(2×1) phase of H-capped Si(001), neutral Sb atom on Si's site, 2.36 nm² surface cell; r²SCAN+rVV10 (remark: this method missed its lab check; a state is metallic, and so sensitive to the k-mesh); layer-9-to-layer-6 segregation energy, negative for favourable segregation 0 eV; segregation energy from the ninth atomic layer to the top atomic layer, with that site's H gone to the gas as ½ H2 (negative if favourable) -1.28 eV
Al1 N1, Re atom occupying an Al lattice site, total spin moment of 5 μB in the -1 charge state and 4 μB in the -2 charge state, with a metastable structure in the -2 charge state; DFT (r2SCAN) (remark: this method missed its lab check); (-1/-2) level relative to the valence band maximum 4.50 eV; (-1/-2) level's depth below the conduction band minimum 0.41 eV
4H-SiC, Al atom occupying a Si lattice site adjacent to a Sc atom occupying a Si lattice site, 4H polytype, charge -1, spin 1/2, on the hexagonal site of Si and the quasi-cubic site of Si, about Cs symmetry, nucleus: C with 3 Si at 1.85 Å and 1 Al at 1.95 Å, 3.08 Å from the atom with the most spin, mean of 2 alike; PBEsol on HSE06 geometries; ¹³C Fermi contact term a 3.87 MHz; dipolar part of the ¹³C hyperfine interaction, (A∥ − A_iso)/2 3.50 MHz; atomic spin population (Voronoi partitioning) 0.032 electrons
clean a-Al₂O₃ slab, Cl atom (bonded to Zr; 3.9 Å above the adsorbate-free surface's top heavy atom) of intact adsorbed ZrCl4, surface concentration Γ = 0.90 nm⁻²; r²SCAN+rVV10 (remark: one small patch, and a learned potential made the glass; at best metastable, as a reacted form is lower); Cl-Zr bond distance 2.37 Å
Si2Cl6 adsorbed on Si-terminated tetragonal MoSi2(112) precovered with 3.0 (Cp) per nm², 1.65 nm² surface supercell; optB88-vdW//rev-vdW-DF2 (remark: the same calculation in rev-vdW-DF2 missed its lab check on clean surfaces; the search may have missed a lower arrangement of the layer); adsorption energy E_ads (negative = bound) -0.85 eV
Ge dangling bond (backed by two Si and one Ge) with added OH near the interface of SiO2 on relaxed Si0.25Ge0.75(001), located in Si₀.₂₅Ge₀.₇₅, interface 1 at a distance of 0.9 Å; HISS (remark: one site in one model; shallow levels aren't counted; a lower structure may be missing); thermodynamically stable charge state for all Fermi levels in the Si₀.₂₅Ge₀.₇₅ gap 0.00 e
Σ9 (221)[1-10] symmetric tilt grain boundary in face-centred cubic Cu with Sb replacing Cu at the boundary, 80-site bicrystal (narrowest width 5.1 Å, GBs 12 Å apart) with one Sb per 0.39 nm² of GB, stretched normal to the GB plane at 0 K with the lateral cell vectors frozen; DFT (r2SCAN) (remark: not checked against measurements); relative change in ideal tensile strength σ_max from the clean-boundary value -15.8 %
Si, substitutional B adjacent to substitutional Ga, M_tot = 0 μ_B at q = 0, M_tot = 1 μ_B at q = -1; HSE06 + one-dimensional multiphonon theory (remark: the spin is unsure; from an extrapolated curve; near or past the s-wave limit, so it only shows fast capture; such values missed their lab check badly, and real capture can be far faster); direct nonradiative multiphonon hole capture cross section at room temperature, initial charge state -1 1.5e-12 cm²; direct nonradiative multiphonon hole capture cross section at T = 150 K, initial charge state -1 3.6e-12 cm²; direct nonradiative multiphonon hole capture cross section at T = 450 K, initial charge state -1 8.6e-13 cm²; hole capture coefficient Cp at room temperature by direct multiphonon capture, initial charge state -1 2.3e-05 cm³/s; thermal activation energy of σp near 300 K, hole capture by the defect in charge state -1 -0.03 eV